DFT results

PBEsol run on HfFe6Ge6 in P6/mmm, -0.8% biaxial strain in the (10-10) plane (remark: doubtful) finished: total energy per atom referenced to zero strain = 1.983 meV/atom
LDA run on Cu3 Se2 in R32, #155, pressurized to 12 GPa finished: calculated bandgap = 0.00 eV
r2SCAN+rVV10 run on Mo1 Se3 Sn2 Te3 in P3m1, #156 finished: D_calc = 6.484 g/cm³, avg. NN distance r_NN = 2.752 Å, unit-cell edge length a = 3.799 Å, cell length c = 19.53 Å, average distance from the Sn site to its 6 nearest neighbors = 2.757 Å
HSE12s run on Cu2 Fe1 Zn1 in P4/mmm, #123 (remark: doubtful: the run may have ended in a false, metastable or unconverged electronic or spin state) finished: magnetic moment per atom = 0.00 Bohr magnetons per atom